DFT results

compound & space group & case & method & remark & activation energy of diffusion at a fixed vacancy concentration [eV] \\
\hline
titanium disilicide (TiSi2) & Cmcm & zirconium diffusion by exchange with a vacancy, on Ti's site, paired with a vacancy of Ti, axes a < c < b & RPBE on r2SCAN geometries & the same calculation in r2SCAN missed its lab check; an upper bound & 5.08 \\
molybdenum disilicide (MoSi2) & I4/mmm & cobalt diffusion by exchange with a vacancy, on Mo's site, paired with a vacancy of Mo & PBEsol on r2SCAN geometries & the same calculation in r2SCAN missed its lab check; may not be converged with the cell's size; an upper bound; a lower path may be missing & 5.80 \\
Al3 Ru2 & I4/mmm & manganese diffusion by exchange with a vacancy, on Ru's site, paired with a vacancy of Ru & DFT-r2SCAN & this method missed its lab check; an upper bound & 3.24 \\
titanium silicocarbide (Ti3SiC2) & P63/mmc & vanadium diffusion by exchange with a vacancy, on Si's site, paired with a vacancy of Si & PBEsol on r2SCAN geometries & the same calculation in r2SCAN missed its lab check & 0.91 \\
IrAl & Pm-3m & Au migration by the vacancy mechanism, on Al's site, paired with a vacancy of Al & PBEsol on r2SCAN geometries & the same calculation in r2SCAN missed its lab check; may not be converged with the cell's size & 2.69 \\
V2N & P-31m & Ge migration by the vacancy mechanism, on V's site, paired with a vacancy of V & DFT-r2SCAN & this method missed its lab check & 2.14 \\
niobium trialuminide (NbAl3) & I4/mmm & platinum diffusion by exchange with a vacancy, on Al's site, paired with a vacancy of Al & DFT-r2SCAN & this method missed its lab check & 2.36 \\
niobium monocarbide (NbC) & Fm-3m & platinum diffusion by exchange with a vacancy, on C's site, paired with a vacancy of C & optB86b-vdW on r2SCAN geometries & the same calculation in r2SCAN missed its lab check & 3.09 \\